Calculations on SiAsPO7 [P2_1] with PBEsol yield a mean interatomic distance between phosphorus and its 4 nearest neighbouring atoms of 1.539 Å and a mean interatomic distance between arsenic and its 4 nearest neighbouring atoms of 1.697 Å.

Calculations on Ir2Fe3Cr3 [P-6m2] with LDA yield a mean density of states in a window of roughly ±0.4 eV centred on E_F of 1.026 states/eV per atom.

Calculations on a 2D sheet of Ga3Te2Se [C2/m] (2-layer) with revPBE+D3(BJ) yield an IP of 4.96 eV.

With PBE, we obtain for AlInScN3(11-20) surface [P3m1] (d_slab = 9.4 Å) an IP of 4.17 eV.

With HSE06+D3(BJ)-ATM, we obtain for ordered In0.8Ga0.2P(11-20) surface [R3m] (d_slab = 4.1 Å) a calculated smallest direct gap of 2.710 eV. In the lab, bulk In0.8Ga0.2P (alloy, F-43m) shows a band gap of 1.54 eV (single crystal, 300 K, direct, absorption).

With PBEsol, we obtain for an indium-on-lead substitution in Pb2Ag5O6 [P-31m] (16.7% In doping) a mean density of states in a window of roughly ±0.4 eV centred on E_F of 0.090 states/eV per atom.

With PBE, we obtain for C54 titanium disilicide(010) surface [Fddd] (d_slab = 4.1 Å) a mean NN distance of 2.483 Å, an extent of the slab's atomic coordinates along the surface normal of 3.080 Å and a minimum distance between any two atoms of 2.456 Å.

Calculations on the (010) surface of Y2ScInN4 [Cm] (8.4 Å film) with optB88-vdW yield an electron affinity χ of 2.51 eV.

Calculations on the (0001) surface of α-Ga2O3 [R-3c] (4.5 Å film) with PBE+D3(BJ) (remark: doubtful: it includes the strain energy of another functional's geometry) yield a surface energy per unit area of 1.42 J m-2.

Calculations on a hafnium-on-scandium substitution (site 1 of 3) in AlSc5N6 [C2/m] (1 of 10 replaced) with PET-MAD-S 1.6 (machine-learned potential) yield a ΔE_sub of -0.07 eV.

With PBEsol, we obtain for a sulfur-on-arsenic substitution (site 3 of 3) in Ga3PAs2 [Pmm2] (1 of 8 replaced) an a of 3.939 Å, a unit-cell parameter b of 11.96 Å, a c-axis lattice parameter of 5.573 Å, a mean dopant–neighbour distance over the 4 closest atoms of 2.462 Å and a change in average atomic volume of 0.612 %.

With PBE, we obtain for WTa5C6(010) surface [Cmmm] (d_slab = 13.4 Å) a surface energy per unit area of 1.45 J m-2.

Calculations on gamma′-AlCu3 with r2SCAN yield a ΔH_f of -0.20 eV atom⁻¹. Measurements on AlCu3 (phase not stated) find a formation enthalpy of -16.8 kcal/mol (298 K).

With PET-MAD-S 1.6 (machine-learned potential), we obtain for W2MoSi6 [C2/m] (remark: without LO-TO splitting) an ω_max(Γ) of 438 cm^-1.

Calculations on ordered Sn0.5Si0.5 [Pmma] with PBEsol yield a calculated occupied-unoccupied gap of 0.000 eV.

With PBE, we obtain for a neutral missing iron atom in FeNaN [Cmc2_1] ((10-10) biaxial strain ε = -1% (indexed on the ordered crystal's axes), 24 atoms per cell) (remark: doubtful: the moment doesn't fit the electron count, so bands are partly filled on this k-mesh) a total magnetic moment per cell of 0.873 μB and a largest atomic spin magnetic moment of 0.243 μB.

Calculations on ordered Ga0.8Al0.2P0.8As0.2 [R3m] with SevenNet-l3i5 (machine-learned potential) yield a K_0 of 71 GPa.

Calculations on an indium-on-silicon substitution (next to 4 Si) in ordered Si0.625Ge0.375 [P-43m] (20% In doping) with rSCAN (remark: doubtful) yield a total magnetic moment per cell of 0.277 μB and a largest atomic spin magnetic moment of 0.025 μB.

Calculations on ordered Ba0.5Sr0.5TiO3 [P4/mmm] with r2SCAN yield a ΔH_f of -3.43 eV atom⁻¹.

Calculations on a 2D sheet of FeCl2 (iron(II) chloride) [R-3m] (3-layer) with LDA yield an E_vac − E_F of 5.35 eV.

With PBE+D3(BJ), we obtain for a neutral phosphorus-on-gallium antisite defect (site 2 of 5) in AlGa5P6 [P3m1] (36 atoms per supercell) a calculated width of the largest electronic gap close to E_F of 0.471 eV and a calculated occupied-unoccupied gap of 0.228 eV.

With LDA, we obtain for ordered MgZnSi0.5Ge0.5S4 [C2/m] (remark: doubtful: it includes the strain energy of another functional's geometry) a ΔH_f of -0.80 eV atom⁻¹.

With r2SCAN, we obtain for a (001) film of TiCu2 (about 9 Å thick (on the ordered crystal's own axes), with Ru for the outermost Cu) a mean density of states in a window of roughly ±0.2 eV centred on E_F of 0.745 states/eV per atom.

With LDA, we obtain for a sulfur-on-arsenic substitution (next to 1 B) in AlBAs2 [R3m] (1 of 14 replaced) (remark: doubtful) a ΔE_sub of -0.93 eV.

Calculations on the (11-20) surface of NaLuS2 (sodium lutetium sulfide) [R-3m] (d_slab = 5.7 Å) with PBE+D3 yield an electron affinity χ of 2.63 eV.

Calculations on a neutral missing manganese atom (next to 8 Fe) in Mn2CoFe2 [I4mm] (25 atoms per supercell) with PBEsol yield a mean density of states in a window of roughly ±0.4 eV centred on E_F of 1.271 states/eV per atom, a spin polarisation near the Fermi level of 34.17 %, a total magnetic moment per cell of 42.25 μB and a largest atomic spin magnetic moment of 2.487 μB.

Calculations on B20 ruthenium monosilicide(001) surface (d_slab = 7.1 Å) with rSCAN yield an E_vac − E_F of 4.79 eV.

With revPBE, we obtain for ordered GeS0.5Te0.5(010) surface [Cm] (d_slab = 10.1 Å) (remark: doubtful: it includes the strain energy of another functional's geometry) a surface energy per unit area of 0.25 J m-2.

With PBEsol, we obtain for a sheet of Nb2O5 a calculated width of the largest electronic gap close to E_F of 2.853 eV and a calculated occupied-unoccupied gap of 2.853 eV.

With r2SCAN+rVV10, we obtain for WNbSe2Te2 [P-6m2] (remark: doubtful) a mean density of states in a window of roughly ±0.4 eV centred on E_F of 0.478 states/eV per atom.

Calculations on CaI2 (calcium iodide) [P-3m1] with PBE+D3(BJ) yield a volume of 39.3 Å³/atom.

Calculations on a silicon-on-aluminum substitution (site 2 of 4) in Al9CuAg2 [P4/mmm] (1 of 36 replaced) with PBEsol yield an a of 3.981 Å, a c-axis lattice parameter of 11.99 Å, a mean dopant–neighbour distance over the 12 closest atoms of 2.841 Å and a change in average atomic volume of -0.253 %.